Computed values

In4Al2N3P3 (Cm), neutral In vacancy (next to 3 N and 1 P), 36-atom cell, from the pure elements
functional: SG4
remark: doubtful: it includes the strain energy of another functional's geometry
energy of formation: 2.74 eV

Ga5NPAs3 (Cm), neutral missing gallium atom (v_Ga) (site 2 of 5), supercell size: 30 atoms, reference: pure elements
functional: HSE06
remark: doubtful: it includes the strain energy of another functional's geometry
energy of formation: 4.22 eV

SnZnGe2O6 (R3), neutral missing oxygen atom (v_O) (2-fold site), supercell size: 40 atoms, reference: pure elements
functional: r²SCAN-L
remark: doubtful: it includes the strain energy of another functional's geometry
energy of formation: 2.60 eV

NaBaHgSb (F-43m), neutral Ba vacancy, 32-atom cell, from the pure elements
functional: PBEsol
remark: doubtful: two programs disagree under PBEsol
energy of formation: 2.77 eV

TiNb2WAl12 (Cmm2), neutral missing niobium atom (v_Nb) (site 2 of 2), supercell size: 48 atoms, reference: pure elements
functional: HSE06
remark: doubtful: it includes the strain energy of another functional's geometry
energy of formation: 2.86 eV

GdAlO3 (Imma), neutral missing gadolinium atom (v_Gd), supercell size: 40 atoms, reference: pure elements
functional: MACE-MPA-0 (machine-learned potential)
energy of formation: 11.09 eV

RbSnCl3 (R-3), neutral Rb vacancy, 30-atom cell, from the pure elements
functional: HSE06
remark: doubtful: it includes the strain energy of another functional's geometry
energy of formation: 4.52 eV

Ba2P7Br (P21/m), neutral phosphorus self-interstitial (P_i), supercell size: 40 atoms, reference: pure elements
functional: SevenNet-l3i5 (machine-learned potential)
energy of formation: 0.89 eV

Fe3Pt4PdNi4 (Pm), neutral antisite platinum on the iron sublattice (Pt_Fe) (next to 5 Ni and 7 Pt), supercell size: 24 atoms, reference: pure elements
functional: PET-OMat-S (machine-learned potential)
energy of formation: 0.55 eV

Hf4N5 (I4/m), neutral missing hafnium atom (v_Hf), N-rich environment, 36 atoms per supercell
functional: PBEsol
energy of formation: 1.13 eV

CaAg11Zn (P-1), neutral missing silver atom (v_Ag) (next to 9 Ag, 2 Ca and 1 Zn), supercell size: 26 atoms, reference: pure elements
functional: AM05
remark: doubtful: it includes the strain energy of another functional's geometry
energy of formation: 1.32 eV

Ti10CuSb5 (C2), neutral missing antimony atom (v_Sb) (next to 10 Ti), supercell size: 32 atoms, reference: pure elements
functional: PBEsol
energy of formation: 4.11 eV

Y2TaPd9 (P4/mmm), neutral missing yttrium atom (v_Y), supercell size: 24 atoms, reference: pure elements
functional: HSE06
remark: doubtful: it includes the strain energy of another functional's geometry
energy of formation: 5.55 eV

La2Rh3PtP4 (C222), neutral Pt-on-Rh antisite (4-fold site), 30-atom cell, from the pure elements
functional: vdW-DF2
remark: doubtful: it includes the strain energy of another functional's geometry
energy of formation: 0.34 eV

Hf3ZrS7Se (Pm), neutral missing sulfur atom (v_S) (site 1 of 7), supercell size: 24 atoms, reference: pure elements
functional: vdW-DF-C09
remark: doubtful: it includes the strain energy of another functional's geometry
energy of formation: 4.66 eV

MgSO4 (Pmn21), neutral missing oxygen atom (v_O) (site 3 of 3), supercell size: 24 atoms, reference: pure elements
functional: PBEsol
energy of formation: 3.44 eV

ordered InP0.5As0.5 (Cc), neutral antisite arsenic on the phosphorus sublattice (As_P) (site 2 of 2), supercell size: 32 atoms, reference: pure elements
functional: PET-OMAD-S (machine-learned potential)
energy of formation: 0.02 eV

KH3Cu2S2O10 (C2/m), neutral S interstitial, 36-atom cell, from the pure elements
functional: HSE06
energy of formation: 3.46 eV

IrCo5Al2 (Amm2), neutral antisite aluminum on the cobalt sublattice (Al_Co) (site 1 of 3), supercell size: 32 atoms, reference: pure elements
functional: vdW-DF2
remark: doubtful: it includes the strain energy of another functional's geometry
energy of formation: -0.36 eV

ZrSn4Se10 (P-3m1), neutral missing selenium atom (v_Se) (site 4 of 5), supercell size: 45 atoms, reference: pure elements
functional: LDA
remark: doubtful: it includes the strain energy of another functional's geometry
energy of formation: 1.17 eV

TaNbMoP3 (Cm), neutral missing phosphorus atom (v_P) (next to 3 Mo, 2 Nb and 1 Ta), supercell size: 36 atoms, reference: pure elements
functional: PBEsol
energy of formation: 3.93 eV

Ag9BS6 (P1), neutral missing silver atom (v_Ag) (site 9 of 9), supercell size: 32 atoms, reference: pure elements
functional: r²SCAN+D3(BJ)
energy of formation: 0.52 eV

ordered Ta1.5Nb0.5O5 (P1), neutral missing oxygen atom (v_O) (site 8 of 10), supercell size: 28 atoms, reference: pure elements
functional: SevenNet-l3i5+D3(BJ) (machine-learned potential)
energy of formation: 6.08 eV

Ta2NbMoSe8 (P-6m2), neutral Mo-on-Ta antisite, 36-atom cell, from the pure elements
functional: rVV10
energy of formation: 0.45 eV

FePd7 (Fm-3m), neutral antisite palladium on the iron sublattice (Pd_Fe), Fe-rich environment, 32 atoms per supercell
functional: HSE06
remark: doubtful: it includes the strain energy of another functional's geometry
energy of formation: 0.96 eV

C15 ZrMo2 (Fd-3m), neutral antisite zirconium on the molybdenum sublattice (Zr_Mo), Zr-rich environment, 24 atoms per supercell
functional: HSE06
remark: doubtful: it includes the strain energy of another functional's geometry
energy of formation: 0.59 eV

Cu2ZnI4 (I-42m), neutral copper self-interstitial (Cu_i), supercell size: 35 atoms, reference: pure elements
functional: LDA
remark: doubtful: it includes the strain energy of another functional's geometry
energy of formation: 1.86 eV

Cu3BiS4 (I-42m), neutral hydrogen interstitial (H_i), supercell size: 32 atoms, reference: pure elements
functional: PBEsol
energy of formation: 0.10 eV

K2MgCoH6 (P-3), neutral missing hydrogen atom (v_H), supercell size: 30 atoms, reference: pure elements
functional: LDA
remark: doubtful: it includes the strain energy of another functional's geometry
energy of formation: 0.52 eV

ordered PbSe0.375Te0.625 (P2/m), neutral missing lead atom (v_Pb) (site 3 of 5), supercell size: 32 atoms, reference: pure elements
functional: rev-vdW-DF2
energy of formation: 2.26 eV

Ta2W3S9Se (R3m), neutral W vacancy (site 1 of 3), 45-atom cell, from the pure elements
functional: optB88-vdW
remark: doubtful: it includes the strain energy of another functional's geometry
energy of formation: 4.84 eV

Ti5Sn3O (P63/mcm), neutral oxygen self-interstitial (O_i), supercell size: 36 atoms, reference: pure elements
functional: r²SCAN+D3(BJ)-ATM
remark: doubtful: it includes the strain energy of another functional's geometry
energy of formation: -2.57 eV